First-principles data

[r2SCAN+rVV10] clean (2 × 1) Si(001) surface, band of the bend of SiH bonded to three Si (2 modes per cell) at the reacting site after the step SnH4(g) → SnH3* + H* (at the two atoms of one dimer (bare Si and bare Si)), slab model with a cell area of 2.4 nm² (remark: the product may have lower forms): harmonic wavenumber (intensity-weighted mean) = 617 cm-1, harmonic wavenumber with D in place of H = 463 cm-1
[r2SCAN+rVV10] a-SiO₂ surface at a coverage of 4.1 OH/nm², band of the symmetric Si-Cl stretch of Cl bonded to Si (mixed with the motion of the slab's own bonds; skeletal bend at Si bonded to three Cl and O; one mode per cell) at the reacting site after the step O-H* + SiCl4 → O-SiCl3* + HCl, slab model with a cell area of 1.5 nm² (remark: such values missed their lab check in r2SCAN+rVV10; one small patch, and a learned potential made the glass; the product may have lower forms; less sure, as it couples to atoms that were held): harmonic wavenumber = 453 cm-1, harmonic wavenumber with D in place of H = 453 cm-1
[RPBE at r2SCAN's lattice] beta-silicon nitride (space group P6₃/m), complex of substitutional Al on the Si site and a Si antisite on the N site (AlSi–SiN), charge +4, Cs symmetry, local vibrational mode: the 2nd highest of 3, mostly of atoms other than the defect's Al, in a phonon gap (remark: its lab check passed, but had no case like this): harmonic wavenumber = 787 cm-1